- indium mononitride (P6₃mc), 30° 1/3⟨1-100⟩ partial dislocation on the basal plane, Burgers vector 1/3⟨1-100⟩, line along ⟨11-20⟩, glide plane (0001), core structure: glide set, unreconstructed, dipole array with cores 17 Å apart: r2SCAN meta-GGA (remark: not checked against measurements; the cell has little or no gap, so it may not be converged) smallest bond angle in the indium-core dislocation structure 96 °, θ_max at the In core 130 °
- boron monoarsenide (F4̄3m), screw-oriented perfect dislocation, Burgers vector 1/2⟨110⟩, line along ⟨110⟩, core structure: shuffle set, in the middle of a six-membered ring, dipole array with cores 17 Å apart: r2SCAN meta-GGA (remark: not checked against measurements) minimum bond angle in the dislocation core 93 °, widest bond angle at the dislocation core 127 °, minimum relative change in atomic Voronoi volume at the dislocation core, relative to bulk -2.0 %, upper limit of the per-atom Voronoi volume change with respect to the perfect crystal, core region 3.6 %
- gallium monoarsenide (F4̄3m), interstitial-type Frank partial dislocation, Burgers vector 1/3⟨111⟩, line along ⟨110⟩, fault plane (111), core structure: 5/7 ring, with every atom fourfold, dipole array with cores 20 Å apart: r2SCAN meta-GGA (remark: not checked against measurements; the cell has little or no gap, so it may not be converged) smallest bond angle in the gallium-core dislocation structure 82 °, θ_max at the Ga core 138 °
- aluminium antimonide (F4̄3m), 90° Shockley partials, Burgers vector 1/6⟨112⟩, line along ⟨110⟩, glide plane (111), core structure: glide set, with the single-period reconstruction, dipole array with cores 21 Å apart: r2SCAN meta-GGA (remark: not checked against measurements; the cell has little or no gap, so it may not be converged) smallest bond angle in the aluminum-core dislocation structure 96 °, θ_max at the Al core 135 °
- germanium (Fd3̄m), screw-oriented perfect dislocation, Burgers vector 1/2⟨110⟩, line along ⟨110⟩, core structure: shuffle set, in the middle of a six-membered ring, dipole array with cores 19 Å apart: r2SCAN meta-GGA (remark: not checked against measurements; the cell has little or no gap, so it may not be converged) minimum bond angle in the dislocation core 92 °, widest bond angle at the dislocation core 128 °